Computed values

| Formula | Space group | Case | Functional | Remark | Result |
|---|---|---|---|---|---|
| HfRh3 | Pm-3m | - | r2SCAN+SOC | - | DOS within ~0.2 eV of EF 0.821 states/eV per atom; avg. Fermi velocity vF 4.529 10⁵ m/s |
| HAsTe₃ | R3̄, No. 148 | at 0.5 GPa | PBE+D3(BJ) | - | DOS within ~0.2 eV of EF 0.455 states/eV per atom |
| Pd₅La | P6/mmm, No. 191 | - | vdW-DF-cx | - | DOS within ~0.2 eV of EF 0.830 states/eV per atom |
| VTaS₅ | I4mm, No. 107 | at 6 GPa | rev-vdW-DF2 | - | DOS within ~0.2 eV of EF 0.505 states/eV per atom |
| Sn₂CoMn | Fm3̄m, No. 225 | -2.4% biaxial strain in the (111) plane, other dimensions held | LAK | not the ground state | DOS within ~0.2 eV of EF 0.747 states/eV per atom; avg. Fermi velocity vF 2.987 10⁵ m/s; DOS spin polarization near EF -68.11 %; maximum local spin moment 3.194 Bohr magnetons |
| zinc-blende gallium bismuthide | - | - | DFT-PBEsol | - | DOS within ~0.2 eV of EF 0.106 states/eV per atom; polycrystalline shear modulus in the Voigt-Reuss-Hill approximation 20.86 GPa; VRH-averaged elastic modulus E 53.63 GPa; elastic stiffness c11 60.68 GPa; elastic stiffness c12 32.25 GPa; elastic stiffness c44 26.97 GPa |
| Cu₃Te₂ | P4mm, No. 99 | - | DFT-PBEsol | - | DOS within ~0.2 eV of EF 0.383 states/eV per atom |
| ordered PtGe₀.₅Si₀.₅ | Pmc2₁, No. 26 | -1.6% uniaxial strain along [100] | DFT-PBEsol | - | DOS within ~0.2 eV of EF 0.235 states/eV per atom; strain energy per atom 1.714 meV atom⁻¹; uniaxial stress (+ tensile, − compressive) -2.051 GPa |
| ThTc2Si2 | I4/mmm | -1.6% biaxial strain in the (001) plane | r2SCAN+SOC | - | DOS within ~0.2 eV of EF 0.916 states/eV per atom; strain energy per atom 2.987 meV atom⁻¹; mean in-plane stress (negative in compression) -1.685 GPa |
| Sn₂Fe₃Mn₃ | P6̄m2, No. 187 | +1% biaxial strain in the (0001) plane | DFT-PBE | - | DOS within ~0.2 eV of EF 0.728 states/eV per atom; DOS spin polarization near EF 30.18 %; maximum local spin moment 1.885 Bohr magnetons |
| Cd₃SSe₂ | P3̄m1, No. 164 | - | AM05 | doubtful | DOS within ~0.2 eV of EF 0.280 states/eV per atom |
| GaAgSeTe | P4mm, No. 99 | - | DFT (LDA) | - | DOS within ~0.2 eV of EF 0.551 states/eV per atom; avg. Fermi velocity vF 5.605 10⁵ m/s |
| Al₄Ag | P6̄m2, No. 187 | -1% biaxial strain in the (11-20) plane | DFT-PBEsol | - | DOS within ~0.2 eV of EF 0.370 states/eV per atom; strain energy per atom 1.486 meV atom⁻¹; mean in-plane stress (negative in compression) -1.573 GPa |
| Cu₂SrO₃ | Cmmm, No. 65 | -2% biaxial strain in the (001) plane | RPBE | - | DOS within ~0.2 eV of EF 0.323 states/eV per atom; strain energy per atom 12.57 meV atom⁻¹; mean in-plane stress (negative in compression) -7.241 GPa |
| Nb₂CaPbO₆ | P4/mmm, No. 123 | - | WC | - | DOS within ~0.2 eV of EF 0.325 states/eV per atom |
| RuTiSr₂O₆ | I4/m, No. 87 | +3% uniaxial strain along [001] | DFT-PBE | - | DOS within ~0.2 eV of EF 0.249 states/eV per atom; DOS spin polarization near EF -76.04 %; maximum local spin moment 1.294 Bohr magnetons |
| TiRu2Al | P4/mmm | +1% uniaxial strain along [001] | PBE+SOC | - | DOS within ~0.2 eV of EF 0.611 states/eV per atom; avg. Fermi velocity vF 3.825 10⁵ m/s |
| fluorite-type CoSi2 | Fm-3m | -2% biaxial strain in the (001) plane | DFT (LDA) | - | DOS within ~0.2 eV of EF 0.343 states/eV per atom; avg. Fermi velocity vF 7.405 10⁵ m/s |
| AgCuAl2 | Pmm2 | - | DFT (r2SCAN) | - | DOS within ~0.2 eV of EF 0.222 states/eV per atom; avg. Fermi velocity vF 8.740 10⁵ m/s |
| SiPb | Pm3̄m, No. 221 | - | DFT-PBE | - | DOS within ~0.2 eV of EF 0.589 states/eV per atom |
| InAu | Fm3̄m, No. 225 | - | DFT-PBE | - | DOS within ~0.2 eV of EF 0.359 states/eV per atom; energy difference ΔE with respect to the P4/mmm phase -73.93 meV atom⁻¹ |
| HgPbSeTe | R3m, No. 160 | at 0.5 GPa | DFT-PBEsol | - | DOS within ~0.2 eV of EF 0.287 states/eV per atom; avg. Fermi velocity vF 6.031 10⁵ m/s |
| Hf2S3Te | P3m1 | - | PBE+D3(BJ) | - | DOS within ~0.2 eV of EF 0.217 states/eV per atom |
| Co₂Fe | C2/m, No. 12 | +3% biaxial strain in the (001) plane, other dimensions held | DFT-PBEsol | - | DOS within ~0.2 eV of EF 0.998 states/eV per atom; DOS spin polarization near EF -67.32 %; maximum local spin moment 2.579 Bohr magnetons; strain energy per atom 26.98 meV atom⁻¹; mean in-plane stress (negative in compression) 12.69 GPa |